the gas-phase dissociative electron attachment e⁻ + Mo(NtBu)2(OH) → Mo(NtBu)2 + OH⁻ | B2GP-PLYP-D3(BJ)//ωB97X-D3(BJ) (remark: not checked against measurements; a ground state's spin is unsure) | thermochemical threshold Eth(0 K): 3.13 eV
amorphous In-Ga oxide (In:Ga = 2:1), In atom (bonded to 5 O; to 6 O without the defect; 2.71 Å from the defect) at an O vacancy (charge 0; the missing O was bonded to 3 In and 1 Ga; nearest metals In at 1.7 Å, In at 2.0 Å, Ga at 2.2 Å, In at 2.7 Å and Ga at 3.3 Å) | DFT-r2SCAN (remark: such values missed their lab check, which had only other elements; a learned potential made the glass; includes a lasting rearrangement of the glass) | ¹¹⁵In NQCC (C_Q): 250 MHz | quadrupolar asymmetry parameter ηQ: 0.88